YHfFe2Co2 (Imm2) | MACE-MPA-0 (machine-learned potential) | bulk modulus: 125 GPa